DFT results

According to HSE06 ΔSCF on r2SCAN+rVV10 geometries, a Cl atom (bonded to Al of the surface; one of 2 alike) of reacted SiCl4 (split into Cl2Si (on O) and 2 × Cl (on Al)) on bare amorphous Al2O3 (coverage 0.90 per nm²) (remark: its lab check passed, but had no case like this; one small patch, and a learned potential made the glass; other products may be lower) has a Cl 2p3/2 BE (vs. E_vac of the adsorbate-free surface, one-point calibration to experiment) of 204.44 eV.